{"formula": "Rb2Bi(ClO4)5", "sg": "P-1, No. 2", "xc": "DFT (r2SCAN)", "elastic constant (C45) [GPa]": 1.9, "elastic constant (C46) [GPa]": -0.9, "elastic constant (C56) [GPa]": 0.6}
{"formula": "CaLaCu3", "sg": "Cmcm, No. 63", "xc": "DFT (r2SCAN)", "elastic constant (C44) [GPa]": 18.5, "elastic constant (C55) [GPa]": 18.4, "elastic constant (C66) [GPa]": 16.0}
{"formula": "Tl2MnF5·H2O", "sg": "Cmcm, No. 63", "xc": "r2SCAN+U+rVV10", "elastic constant (C44) [GPa]": 23.4, "elastic constant (C55) [GPa]": 12.9, "elastic constant (C66) [GPa]": 13.4}
{"formula": "TmPtSi", "sg": "Pnma, No. 62", "xc": "DFT (r2SCAN)", "elastic constant (C44) [GPa]": 94.5, "elastic constant (C55) [GPa]": 76.1, "elastic constant (C66) [GPa]": 54.4}
{"formula": "ordered Cd0.75Zn0.25O", "sg": "Pmn21, No. 31", "xc": "DFT (r2SCAN)", "elastic constant (C11) [GPa]": 151, "elastic constant (C12) [GPa]": 111, "elastic constant (C13) [GPa]": 99.2, "elastic constant (C22) [GPa]": 152, "elastic constant (C23) [GPa]": 99.9, "elastic constant (C33) [GPa]": 131}
{"formula": "Y2Cu3Zn2", "sg": "C2/m, No. 12", "xc": "DFT (r2SCAN)", "elastic constant (C11) [GPa]": 108, "elastic constant (C12) [GPa]": 73.7, "elastic constant (C13) [GPa]": 51.4, "elastic constant (C22) [GPa]": 117, "elastic constant (C23) [GPa]": 73.8, "elastic constant (C33) [GPa]": 143}
{"formula": "CrFeIr2", "sg": "Pmm2, No. 25", "xc": "DFT (r2SCAN)", "elastic constant (C44) [GPa]": 56.9, "elastic constant (C55) [GPa]": 146, "elastic constant (C66) [GPa]": 131}
{"formula": "C10H8O5", "sg": "P-1", "xc": "r2SCAN+rVV10", "elastic constant (C24) [GPa]": -8.8, "elastic constant (C25) [GPa]": -6.0, "elastic constant (C26) [GPa]": 13.4, "elastic constant (C34) [GPa]": 5.9, "elastic constant (C35) [GPa]": -6.0, "elastic constant (C36) [GPa]": -5.2}
{"formula": "β′-molybdenum trioxide", "sg": "P21/c, No. 14", "xc": "DFT (r2SCAN)", "elastic constant (C46) [GPa]": -4.0}
{"formula": "CuMg14FeO16", "sg": "Pmmm, No. 47", "xc": "r2SCAN+U", "elastic constant (C11) [GPa]": 301, "elastic constant (C12) [GPa]": 114, "elastic constant (C13) [GPa]": 116, "elastic constant (C22) [GPa]": 277, "elastic constant (C23) [GPa]": 116, "elastic constant (C33) [GPa]": 246}
{"formula": "SrScNi10", "sg": "Pmmm, No. 47", "xc": "DFT (r2SCAN)", "elastic constant (C44) [GPa]": 59.8, "elastic constant (C55) [GPa]": 63.9, "elastic constant (C66) [GPa]": 75.0}
{"formula": "Ba2Ho(BO3)2Cl", "sg": "P21/m", "xc": "DFT (r2SCAN)", "elastic constant (C44) [GPa]": 28.7, "elastic constant (C55) [GPa]": 27.4, "elastic constant (C66) [GPa]": 42.7, "elastic constant (C15) [GPa]": -13.9, "elastic constant (C25) [GPa]": -9.3, "elastic constant (C35) [GPa]": -7.9}